DFT results

Formula, Space group, Functional, Result
ordered Hg0.2Cd0.8O, "I4/m, tetragonal", DFT (r2SCAN), density 9.12 g/cm³; energy above competing phases 46 meV/atom; cohesive energy 2.94 eV/atom; states at Fermi level 0.07 per eV per atom
Ti4GeN3, P63/mmc, linear response in r2SCAN, electron-phonon coupling λ 0.55
rhombohedral FeBiO3, "R3c, rhombohedral", "r2SCAN+U+rVV10, for one domain at 0 K", size of the longitudinal piezoelectric coefficient d along c 14.9 pC/N
defect chalcopyrite In2HgTe4, -, DFT (r2SCAN), lattice thermal conductivity in its best direction at 300 K by the Boltzmann equation in r2SCAN 1.55 W/(m K); rise in the lattice thermal conductivity in r2SCAN at 300 K with one isotope of each element 0.6 %